* CuAlSnSe4 in I-4, #82, (110) slab: r2SCAN+rVV10 surface energy 0.7 J/m²
* BaAl2Te2Se2 in Cccm, #66: hybrid DFT (HSE06) theoretical smallest valence-to-conduction band separation at the same k-point 3.38 eV, theoretical fundamental gap including spin–orbit effects 2.78 eV
* PdGa6 in Cmcm, (221) surface: DFT (r2SCAN) work function φ 4.3 eV
* GdSi2 in P6/mmm: DFT (r2SCAN) shear elastic modulus 38 GPa, E-modulus 99 GPa
* MnSi2 in P4/mmm, #123, (101) slab, slab: large: RPBE RPBE ΔE_ads(*H) -0.32 eV, RPBE ΔE_ads(*S) -1.18 eV, RPBE adsorption energy of H relative to that of S 0.86 eV
* Zr4Ru7Ge6 in Im-3m, (111) surface: RPBE (remark: on (111), next to Ru and Zr) RPBE energy barrier for N2 dissociation from the molecularly adsorbed state 1.35 eV, RPBE activation energy for N2 dissociation from the gas phase 0.79 eV, E_ads(dissociated N2, adjacent fragments, RPBE) -0.97 eV, RPBE energy of the N2 dissociation transition state relative to the gas-phase molecule and clean surface 0.793 eV
* BaLaO in P4/nmm, (203) surface: DFT (r2SCAN) work function φ 2.3 eV
* NiBe3Cd4Sn8P16 in I-4, #82: DFT (r2SCAN) bulk modulus B0 71 GPa
* Heusler Co2NbGa: DFT (r2SCAN) signed spin polarisation of the current (majority +, minority −) 100 %, smallest principal plasma frequency 3.07 eV, intraband plasma frequency maximised over crystal directions 3.07 eV, ρ0λ 25.7 10⁻¹⁶ Ω m², resistivity–mean free path product along the most favorable axis 25.7 10⁻¹⁶ Ω m², resistivity × electron MFP, worst axis 25.7 10⁻¹⁶ Ω m²
* Ag2CdSnSe2S2 in Pc, #7, (010) slab: DFT (r2SCAN) (remark: on (010), next to Cd and Se) energy barrier for dissociating gaseous H2 on the surface (r²SCAN) 1.285 eV, r²SCAN transition state energy for dissociative chemisorption of H2 1.28 eV, DFT-r2SCAN energy of side-by-side H2 dissociation products 0.99 eV
* Ga3Nb12BO36 in Cm, #8: r2SCANh mean atomic volume 12 Å^3/atom
* CuCdAlTe3 in Cm, #8: DFT (r2SCAN) heat of formation -0.5 eV/atom
* MnFe3Al4 in P4/mmm, #123, (104) slab: RPBE RPBE ΔE_ads(*O) -0.999 eV
* Cd4BeSe5 in I-4, #82, (210) slab: r2SCAN+rVV10 surface energy 0.5 J/m²
* P4O6 in I-43m, (310) surface: r2SCAN+rVV10 ionization potential 6.8 eV
* HoNiCu4 in P-6m2, (0001) surface, slab: large: the study of adsorption in BEEF-vdW (on RPBE's structures) standard deviation of the chlorine adsorption energy over the BEEF-vdW ensemble 0.16 eV, BEEF-vdW ensemble standard deviation of the OH adsorption energy 0.22 eV, standard deviation of E_ads(Cl) − E_ads(OH) over the BEEF-vdW ensemble 0.12 eV